[PET-MAD-S 1.6 (machine-learned potential)] potassium lithium indium fluoride K₄LiInF₈ [C2/m, no. 12] (remark: without LO-TO splitting): highest-frequency Γ mode without LO–TO splitting = 579 1/cm